Calculated properties

formula  system  method  Wiberg bond order from Hf to the ligand's carboxyl O  lowest Wiberg bond order from Hf to hydroxide  highest Wiberg bond order from Hf to hydroxide  Wiberg bond order from Hf to water
aqueous [Hf(C5H9NO2)(OH)4(H2O)]  octahedral, singlet, ligand bound by 1 carboxyl O, protonated at amine N; ligand, in any protonation state: L-prolinate  ωB97M-V/SMD//B3LYP-D4 with no outer waters  0.35  0.75  0.79  0.28